Simulation summary

r2SCAN meta-GGA gives Ni substituting for Co in MoIr2Co (Cmcm) (1 in 8) a D(E) averaged from about 0.4 eV below to about 0.4 eV above EF of 0.829 states/eV per atom.

PBEsol+D3(BJ) predicts that SrZn (Pnma) has a D(E) averaged from about 0.4 eV below to about 0.4 eV above EF of 0.888 states/eV per atom.

HSE06 hybrid DFT gives S substituting for O (4-fold site) in SrPuO4 (R-3m) (1 in 16) (remark: doubtful: the cells may be in different spin or electronic states, so their differences needn't come from the stated change) a D(E) averaged from about 0.4 eV below to about 0.4 eV above EF of 0.113 states/eV per atom, a spin polarization around the Fermi energy of 98.19 % and a largest atomic spin magnetic moment of 2.843 μ_B.

DFT (PBEsol) gives Sn2GeSi9 (P3m1) a D(E) averaged from about 0.4 eV below to about 0.4 eV above EF of 0.121 states/eV per atom.

HISS gives a substitutional Cu impurity at the Ti site in beta-Ti3Au (1/24 substitution) a D(E) averaged from about 0.4 eV below to about 0.4 eV above EF of 0.579 states/eV per atom.

DFT (PBEsol) predicts that Pt4NiAl5 (Cmmm, #65) has a D(E) averaged from about 0.4 eV below to about 0.4 eV above EF of 0.377 states/eV per atom.

DFT-LDA gives Pd3In (Pm-3m) a D(E) averaged from about 0.4 eV below to about 0.4 eV above EF of 0.783 states/eV per atom.

DFT (PBEsol) gives a substitutional Ca impurity at the vanadium site in V3Co (Pm-3n, #223) (1/24 substitution) a D(E) averaged from about 0.4 eV below to about 0.4 eV above EF of 0.992 states/eV per atom.

DFT (PBEsol) gives Nb2InC MAX phase (P63/mmc, #194) a D(E) averaged from about 0.4 eV below to about 0.4 eV above EF of 0.436 states/eV per atom.

r2SCAN+SOC gives a substitutional Cu impurity at the Ir site in IrNi2Ge (P4/mmm, #123) (1/8 substitution) a D(E) averaged from about 0.4 eV below to about 0.4 eV above EF of 0.712 states/eV per atom.

HSE06 hybrid DFT predicts that a neutral Pt vacancy (site 2 of 3) in La2Pt4Ga3Al (P-4m2, #115) (calculated in a cell of 30 atoms) has a D(E) averaged from about 0.4 eV below to about 0.4 eV above EF of 0.517 states/eV per atom.

DFT (PBEsol) gives Ba2Mg4In3Ga (C222, #21) a D(E) averaged from about 0.4 eV below to about 0.4 eV above EF of 0.639 states/eV per atom.